Calculated properties

Formula, Space group, System, Functional, Remark, Surface energy [J/m2]
karrooite (MgTi2O5), Cmcm, "(001) surface, 5.1 Å film", r2SCAN+rVV10, doubtful: it includes the strain energy of another functional's geometry, 1.65